Computed values

With r²SCAN, we obtain for polar orthorhombic (Pca21) HfO2 ((101) film at +2% biaxial strain, single domain, axis 1 the long one and 3 along the polarization as counted from fluorite) (remark: not checked against measurements) a stiffness coefficient C11 of 303 GPa, a stiffness coefficient C22 of 405 GPa, a stiffness coefficient C33 of 394 GPa, a stiffness coefficient C23 of 117 GPa, a stiffness coefficient C13 of 78 GPa and a stiffness coefficient C12 of 98 GPa.

Calculations on gaseous CoH2F (name: fluorodihydridocobalt) with ωB97M-V//ωB97X-D3(BJ) (remark: not checked against measurements; a ground state's spin is unsure; a species has a lower, rearranged form) yield an adiabatic ionization energy (rearranged cation) of 7.11 eV and an EA_v of 1.23 eV.

With r²SCAN, we obtain for the asymmetric 43.2° grain boundary (5 -8 4)/(-10 -2 1) (Σ35) in L12 Ni3Si (remark: may depend on the cell's size; without spin, though a magnetic state lies lower) a V_xs/A of 0.27 Å, a smallest distance between two Si atoms of 2.63 Å, a min. Si-Ni interatomic distance, d_min of 2.10 Å and a smallest distance between two Ni atoms of 2.28 Å.

With harmonic transition-state theory on r²SCAN+rVV10//rev-vdW-DF2, we obtain for the surface reaction HCOOH(ads) + O(ads) → HCOO(ads) + OH(ads) on Ru(10-15) (remark: the same calculation in rev-vdW-DF2 missed its lab check on barriers; the barrier may be too low, as DFT didn't follow the whole path) a log10 of the forward rate constant in s⁻¹ at 200 °C, per site at unit coverages of 8.9, a log10 of the forward rate constant in s⁻¹ at 300 °C, per site at unit coverages of 9.6, a log10 of the forward rate constant in s⁻¹ at 400 °C, per site at unit coverages of 10.1 and a log10 of the backward rate constant in site⁻¹ s⁻¹ at 300 °C and unit coverages of 1.4.

Calculations on the reaction B-N + H2 → B-H + H-N of one molecule with one B-N bond in Si28B24N54C8H10 model of amorphous SiBCN with 8 at.% hydrogen (at one 1.55 Å bond picked for a low transition state, with the attacked B bonded to 3 N, and the leaving N to 2 B and 1 Si at angles of 105° and 118° to the bond) with r²SCAN on r²SCAN+rVV10 geometries (remark: not checked against measurements; the glass is a bond-switching model; this glass's gap and easiest reactions may be those of defects) yield a reactant complex energy with respect to the isolated molecule and the empty glass of -0.06 eV.

Calculations on the aqueous conversion of [AsO2(HO2)2]⁻ (distorted tetrahedral, singlet, ligand bound by 2 O, protonated at O ×2) to [As(HO2)2(OH)4]⁻ (octahedral, singlet, ligand bound by 2 O, protonated at O ×2) (balanced by liquid water; ligand, in any protonation state: peroxide) with r²SCAN-D4/SMD//B3LYP-D4 with no outer waters (remark: not checked against measurements) yield a standard Gibbs energy change at 25 °C of -2.3 kJ/mol.

With LAK on r²SCAN geometries, we obtain for an O atom (bonded to 1 In and 3 Zn; 3.87 Å from the defect) at an O vacancy holding two H (charge +2; as one H on metal and a hydroxyl; the missing O was bonded to 2 In and 1 Ga; nearest metals Ga at 1.7 Å, In at 2.1 Å, Zn at 3.2 Å, In at 3.3 Å and Zn at 3.4 Å) in a-InGaZnO (In:Ga:Zn = 5:1:6) (remark: such values missed their lab check; a learned potential made the glass) a C_Q (e²qQ/h) of ¹⁷O of 2.98 MHz.

Calculations on an inhibitor layer of (dimethylamino)trimethylsilane (bound by SiMe3(NMe2) + H* → SiC3H9* + C2H7N) on amorphous TiO2 with 4.1 OH per nm² (1.46 nm² cell) with HSE06-D3(BJ)//r²SCAN+rVV10 (remark: r2SCAN+rVV10 missed its lab check on layers' densities and losses; one patch of a glass that a learned potential made) yield a saturation coverage, until sites run out or further molecules gain over 0.7 eV less than the first of 3.4 molecules per nm².